compound, symmetry, case, measured, functional, result
CuCs3OTe, #11, -, -, r2SCAN meta-GGA, D_calc 4.29 g/cm³; cohesive energy of the solid 3.00 eV per atom
Co2MnV, #225, -, -, DFT (PBE), maximum magnetic moment on an individual atom 3.00 Bohr magnetons; Js 1.41 T; magnitude of the spin polarisation P at the Fermi energy 72 %; E(lowest non-FM order) − E(FM) 77 meV per magnetic atom
Mg3SiTe, #129, -, -, r2SCAN+rVV10, bulk elastic modulus 28 GPa
BaSi6ON8, #58, "gap: G0W0, wavelength: 589, thickness: 500", -, r2SCAN with independent particles and G0W0's gap, polarization anisotropy of the absorption onset 0.51 eV; linear absorption coefficient at a wavelength of 589 nm 0.00 per μm; independent-particle electronic dielectric constant 3.60; Vd 54.8
Yb2ScSi2, P4/mbm, -, -, r2SCAN meta-GGA, modulus of elasticity in shear 55.9 GPa; Young's modulus of elasticity 132 GPa
palladium(II) bromide, #12, -, -, r2SCAN+rVV10, magnetic moment 0.00 μ_B/atom
ScMnNa2O3F, #186, -, -, r2SCAN+U, energy gain of the lowest magnetic state found (collinear or noncollinear) over the trial's own order 0.0 meV per magnetic atom; energy lowering due to spin noncollinearity with the structure frozen 0.0 meV per magnetic atom; energy lowering from the most stable collinear to a non-collinear spin structure 0.0 meV per magnetic atom; energy gain of noncoplanar order over the lowest coplanar or collinear state 0.0 meV per magnetic atom; stabilization energy of the lowest collinear or noncollinear state relative to the ferromagnet 139 meV per magnetic atom; magnetization allowing for noncollinear spins 0.00 T
rock-salt LiBr, Fm-3m, -, "shear modulus = 14.7 GPa (rock salt, 300 K, Hill average of single-crystal elastic constants, ultrasonic pulse), Young's modulus = 37.67 GPa (NaCl structure, polycrystal, 298 K, Voigt-Reuss-Hill average of single-crystal constants, from single-crystal elastic constants)", DFT (PBE), modulus of elasticity in shear 16 GPa; Young's modulus of elasticity 40 GPa
Mn2EuKO6, #123, -, -, HSE06 hybrid DFT, E_form -1.99 eV per atom
Sn5In3Au4, #4, -, -, r2SCAN meta-GGA, bulk elastic modulus 60 GPa
Mn2LaLiO6, #26, -, -, r2SCAN meta-GGA, volume per atom 10.4 Å³/atom
Mn5Se6, #166, -, -, HSE06 hybrid DFT, calculated VBM–CBM gap 0.00 eV